DFT results

According to PET-OMat-S (machine-learned potential), hcp cobalt (No. 194) has a softest optical mode frequency at q = 0 (negative if unstable) of 154.3 1/cm.

According to PBEsol, tetragonal PbSnSe2 (No. 123) has a heat of formation of -0.49 eV/atom.

At the vdW-DF3-opt1 level, tetragonal Li2ScGaSe4 (No. 82) shows a softest optical mode frequency at q = 0 (negative if unstable) of 62.17 1/cm.

According to r2SCAN, trigonal Pd2In3 (No. 164) (+2% strain applied along the [11-20] axis) has a near-Fermi-level density of states (DOS, window half-width ≈ 0.2 eV) of 0.284 states/eV per atom, a strain energy of 2.353 meV/atom and a σ (uniaxial, tension positive) of 1.824 GPa.

According to r2SCAN, rhombohedral NiPtCl6 (No. 148) has a softest optical mode frequency at q = 0 (negative if unstable) of 112.6 1/cm.

According to PBEsol, monoclinic SnSi6C (No. 6) ((100) biaxial strain, ε_∥ = -2.25%, ε_⊥ = 0) (remark: doubtful) has a softest optical mode frequency at q = 0 (negative if unstable) of 26.80 1/cm.

According to PBEsol+D4, orthorhombic K2CaH3F (No. 71) (+0.5% (001) biaxial strain) has a softest optical mode frequency at q = 0 (negative if unstable) of 69.63 1/cm.

According to MS1, Ti3VC2Ge2 (P3m1) has a near-Fermi-level density of states (DOS, window half-width ≈ 0.2 eV) of 0.565 states/eV per atom.

At the r2SCAN+D3(BJ) level, tetragonal GeNb2SiSb2 (No. 115) shows a near-Fermi-level density of states (DOS, window half-width ≈ 0.2 eV) of 0.173 states/eV per atom.

According to CHGNet 0.3.0 (machine-learned potential), TaNb2Cr2Mo (Cmmm) (+2.4% biaxial strain in the (010) plane) has a strain energy of 12.11 meV/atom and a direction-averaged in-plane stress σ_ip (positive for tension) of 4.853 GPa.

At the LDA (VWN) level, hexagonal potassium metagallate (No. 194) (remark: doubtful) shows a hole effective mass (harmonic mean over directions) of 1.525 m₀.

At the HSE06 level, tetragonal CaCd3Zn (No. 107) (remark: doubtful: it includes the strain energy of another functional's geometry) shows a heat of formation of -0.19 eV/atom.